Simulation summary

When the reaction [C2H3O2]* + Ru(dmpd)2 → dmpd* + [C2H3O2]Ru(dmpd) (Ru(dmpd)2 = bis(2,4-dimethylpentadienyl)ruthenium) at a full inhibitor layer of acetic acid (bound by AcOH + OH* → C2H3O2* + H2O; 0.7 per nm²) on methyl-functionalized amorphous SiO2 (model of SiOCH) with 2.8 Si-CH3/nm² and 1.4 OH/nm² (1.45 nm² cell, gas at 10 Pa) is calculated with transition-state theory on optB88-vdW//r2SCAN+rVV10 (remark: not checked against measurements; a higher saddle may lie on the way; a spectator ligand has slipped on or left its metal; from a constrained structure, not a true saddle; one patch of a glass that a learned potential made; the slab may have a lower form; with estimated vibrations), the log10 of the rate constant of the reaction from the adsorbed state in s⁻¹ (250 °C) is -19.5. We ran transition-state theory on ωB97M-V//r2SCAN+rVV10 on the reaction Mo(CO)6 → Mo(CO)5* + CO at a full inhibitor layer of pivalic acid (bound by tBuCOOH + OH* → C5H9O2* + H2O; 3.6 per nm²) on amorphous Al2O3 with 7.2 OH per nm² (1.11 nm² cell, gas at 10 Pa) (remark: not checked against measurements; from a constrained structure, not a true saddle; one patch of a glass that a learned potential made; the slab has a lower form; with estimated vibrations) and found that its log10 of the rate constant of the reaction from the adsorbed state in s⁻¹ (250 °C) is -43.7. When the reaction O-[C4H12NSi]* + MoO2Cl2 → O-MoOCl2(O[C4H12NSi])* at a full inhibitor layer of bis(dimethylamino)dimethylsilane (bound by SiMe2(NMe2)2 + H* → SiC4H12N* + C2H7N; 2.0 per nm²) on β-Si3N4(0001) surface with OH and NH densities of 6.0 and 6.0 nm⁻², respectively (1.50 nm² cell, gas at 10 Pa) is calculated with transition-state theory on rev-vdW-DF2//r2SCAN+rVV10 (remark: not checked against measurements; from a constrained structure, not a true saddle; the slab has a lower form; with estimated vibrations), the log10 of the rate constant of the reaction from the adsorbed state in s⁻¹ (400 °C) is -5.1. When the reaction HfCl4 → HfCl3* + Cl* at a full inhibitor layer of butanethiol (bound by BuSH + OH* → C4H9S* + H2O; 3.3 per nm²), less one molecule per cell, on amorphous HfO2 with 6.7 OH per nm² (1.19 nm² cell, gas at 10 Pa) is calculated with transition-state theory on HSE06-D3(BJ)//r2SCAN+rVV10 (remark: not checked against measurements; one patch of a glass that a learned potential made; with estimated vibrations), the log10 of the rate constant of the reaction from the adsorbed state in s⁻¹ (250 °C) is 3.4. We ran transition-state theory on rev-vdW-DF2//r2SCAN+rVV10 on the reaction Ta(NMe2)5 → Ta(NMe2)4* + NMe2* (Ta(NMe2)5 = pentakis(dimethylamido)tantalum) at a full inhibitor layer of acetylacetone (enol) (bound by Hacac → C5H7O2* + ½ H2; 2.7 per nm²), less one molecule per cell, on pristine Cu(111) (1.48 nm² cell, gas at 10 Pa) (remark: not checked against measurements; an unconfirmed saddle; the inhibitors move aside, over an unknown barrier; with estimated vibrations) and found that its log10 of the rate constant of the reaction from the adsorbed state in s⁻¹ (250 °C) is -2.4. We ran transition-state theory on rev-vdW-DF2//r2SCAN+rVV10 on the reaction [C2H3O2]* + Hf(NMe2)4 → NMe2* + [C2H3O2]Hf(NMe2)3* (Hf(NMe2)4 = tetrakis(dimethylamido)hafnium) at a full inhibitor layer of acetic acid (bound by AcOH → C2H3O2* + ½ H2; 7.4 per nm²), less one molecule per cell, on pristine W(110) (1.48 nm² cell, gas at 10 Pa) (remark: not checked against measurements; from a constrained structure, not a true saddle; with estimated vibrations) and found that its log10 of the rate constant of the reaction from the adsorbed state in s⁻¹ (250 °C) is -42.3. We ran transition-state theory on optB88-vdW//r2SCAN+rVV10 on the reaction MoOCl4 → MoCl4* + O* on Ru(0001)-(2×2)-O (0.25 ML, hcp sites) (1.01 nm² cell, gas at 10 Pa) (remark: r2SCAN+rVV10 missed its lab check on sticking probabilities; a higher saddle may lie on the way; with estimated vibrations) and found that its log10 of the rate constant of the reaction from the adsorbed state in s⁻¹ (250 °C) is 6.2. We ran transition-state theory on HSE06-D3(BJ)//r2SCAN+rVV10 on the reaction [C4H9S]* + Ru(tmm)(CO)3 → [C4H9S]Ru(tmm)(CO)2* + CO (Ru(tmm)(CO)3 = tricarbonyl(trimethylenemethane)ruthenium) at a full inhibitor layer of butanethiol (bound by BuSH + OH* → C4H9S* + H2O; 3.1 per nm²) on a-Ta2O5 slab with 4.7 surface OH per nm² (1.27 nm² cell, gas at 10 Pa) (remark: not checked against measurements; an unconfirmed saddle; one patch of a glass that a learned potential made; the slab has a lower form; with estimated vibrations) and found that its log10 of the rate constant of the reaction from the adsorbed state in s⁻¹ (250 °C) is -5.8.